r2SCAN run on Au2Cu3 [R-3m], (0001) surface, 10.7 Å film finished: mean distance to the closest neighbouring atom = 2.520 Å, separation of the film's two opposite outermost atomic planes = 9.638 Å, shortest interatomic distance = 2.432 Å
r2SCAN run on Sc3Ag2Ga4 [C2/m], (110) surface, 11.8 Å film finished: mean distance to the closest neighbouring atom = 2.644 Å, separation of the film's two opposite outermost atomic planes = 10.56 Å, shortest interatomic distance = 2.505 Å
HSE06 run on Sr2CdSb2 (100) surface [Cmc21], 9.5 Å film finished: mean distance to the closest neighbouring atom = 3.001 Å, separation of the film's two opposite outermost atomic planes = 7.698 Å, shortest interatomic distance = 2.805 Å
rev-vdW-DF2 run on MnS2 [R-3m], sheet, 1 layer finished: mean distance to the closest neighbouring atom = 2.318 Å, height difference Δz between the highest and lowest atoms = 2.702 Å, lattice constant a = 3.262 Å
r2SCAN run on Nb4W2Mo3 (11-20) surface [P-3m1], 9.0 Å film finished: mean distance to the closest neighbouring atom = 2.691 Å, separation of the film's two opposite outermost atomic planes = 6.779 Å, shortest interatomic distance = 2.639 Å
PBEsol run on Fe5Pt2PdNi2 (110) surface [P4/mmm], 3.7 Å film finished: mean distance to the closest neighbouring atom = 2.433 Å, separation of the film's two opposite outermost atomic planes = 1.910 Å, shortest interatomic distance = 2.326 Å
r2SCAN run on Sc4PdZnGa2 (11-20) surface [R-3m], 7.0 Å film finished: mean distance to the closest neighbouring atom = 2.814 Å, separation of the film's two opposite outermost atomic planes = 4.955 Å, shortest interatomic distance = 2.629 Å
PBEsol run on TiMnRhGe, (110) film, about 13 Å thick, with Si for the outermost Ge finished: mean distance to the closest neighbouring atom = 2.515 Å, height difference Δz between the highest and lowest atoms = 10.52 Å, substituent–host nearest-neighbor distance in the film = 2.497 Å
HSE06 run on CsBi2F7 (100) surface [Cmmm], 10.9 Å film finished: mean distance to the closest neighbouring atom = 2.339 Å, separation of the film's two opposite outermost atomic planes = 10.12 Å, shortest interatomic distance = 2.140 Å
rVV10 run on BiSb2GaTe6 [P1], sheet, 2 layers finished: mean distance to the closest neighbouring atom = 2.890 Å, height difference Δz between the highest and lowest atoms = 18.29 Å, average interlayer distance d = 10.47 Å
r2SCAN run on YSc4N5 (100) surface [C2/m], 13.9 Å film finished: mean distance to the closest neighbouring atom = 2.156 Å, separation of the film's two opposite outermost atomic planes = 12.61 Å, shortest interatomic distance = 2.015 Å
r2SCAN run on Nb2Pd (100) surface [Fmmm], 7.2 Å film finished: mean distance to the closest neighbouring atom = 2.729 Å, separation of the film's two opposite outermost atomic planes = 5.487 Å, shortest interatomic distance = 2.724 Å
r2SCAN run on ScWO4 (010) surface [Cmmm], 13.9 Å film finished: mean distance to the closest neighbouring atom = 1.966 Å, separation of the film's two opposite outermost atomic planes = 13.12 Å, shortest interatomic distance = 1.906 Å
r2SCAN run on Ta5Mo3 [C2/m], (010) surface, 4.8 Å film finished: mean distance to the closest neighbouring atom = 2.595 Å, separation of the film's two opposite outermost atomic planes = 2.950 Å, shortest interatomic distance = 2.413 Å
HSE06 run on AgInSe2 (100) surface [Pna21], 14.6 Å film finished: mean distance to the closest neighbouring atom = 2.572 Å, separation of the film's two opposite outermost atomic planes = 13.11 Å, shortest interatomic distance = 2.507 Å
r²SCAN+D3(BJ) run on 6H-PbI2 [P3m1], sheet, 2 layers finished: mean distance to the closest neighbouring atom = 3.244 Å, height difference Δz between the highest and lowest atoms = 10.85 Å, average interlayer distance d = 7.090 Å
r2SCAN run on Ti2TaAl9 (100) surface [C2/m], 6.8 Å film finished: mean distance to the closest neighbouring atom = 2.678 Å, separation of the film's two opposite outermost atomic planes = 4.879 Å, shortest interatomic distance = 2.653 Å
r2SCAN run on Sc3RhNi2Sn3 (10-10) surface [P-62m], 6.3 Å film finished: mean distance to the closest neighbouring atom = 2.647 Å, separation of the film's two opposite outermost atomic planes = 4.727 Å, shortest interatomic distance = 2.527 Å
r2SCAN run on Ag3Cu7 [Pmmm], (110) surface, 6.1 Å film finished: mean distance to the closest neighbouring atom = 2.508 Å, shortest interatomic distance = 2.375 Å
PBEsol run on ordered Sn0.5Ge3.5C (100) surface [I-4m2], 5.6 Å film finished: mean distance to the closest neighbouring atom = 2.225 Å, shortest interatomic distance = 1.917 Å
PBEsol run on Au8Ag3In2 (110) surface [Cmmm], 14.0 Å film finished: mean distance to the closest neighbouring atom = 2.732 Å, separation of the film's two opposite outermost atomic planes = 12.13 Å, shortest interatomic distance = 2.668 Å
PBEsol run on CaPd2Sn, (100) film, about 8 Å thick (on the ordered crystal's own axes), with Pb for the outermost Sn finished: mean distance to the closest neighbouring atom = 2.711 Å, height difference Δz between the highest and lowest atoms = 6.322 Å, substituent–host nearest-neighbor distance in the film = 2.661 Å
HSE06 run on MgZn2SSe2 (010) surface [Imm2], 10.0 Å film finished: mean distance to the closest neighbouring atom = 2.404 Å, separation of the film's two opposite outermost atomic planes = 8.426 Å, shortest interatomic distance = 2.295 Å
r2SCAN run on SrAuP (100) surface [Immm], 4.3 Å film finished: mean distance to the closest neighbouring atom = 2.566 Å, separation of the film's two opposite outermost atomic planes = 2.532 Å, shortest interatomic distance = 2.277 Å